DFT results

Task: estimate the GGA-PBEsol result for the neutral point defect Pd(i) in Y3Pd2 (R-3) (cell size N_atoms = 30).
Answer: density of states within about 0.4 eV of the Fermi level 0.906 states/eV per atom

Task: estimate the vdW-DF2 result for the (11-20) surface of Zr4AsN2S (P-6m2) (8.4 Å film) (remark: doubtful: it includes the strain energy of another functional's geometry).
Answer: surface energy 1.42 J/m2

Task: estimate the GGA-PBEsol result for La2FePdO6 (R-3) (remark: not the ground state).
Answer: formation energy -2.23 eV/atom

Q: What does HSE give for Ba2Pb2HfZr3O12 (P-4m2)?
A: The volume is 14.5 Å³/atom.